With r2SCAN+D3(BJ), we obtain for ordered HgTe0.75Se0.25 (Pm, monoclinic) an average distance d_avg from Se to the 3 nearest atoms of 2.635 Å and an average distance d_avg from Te to the 3 nearest atoms of 2.772 Å.

With DFT-PBEsol, we obtain for Ge4Sn2S4TeSe (Cm, monoclinic) an average distance d_avg from Se to the 3 nearest atoms of 2.655 Å and an average distance d_avg from Te to the 3 nearest atoms of 2.811 Å.